Q: What does HSE06 give for K4Y3BiO8 (R-3m)?
A: The theoretical SOC-corrected band gap is 3.54 eV.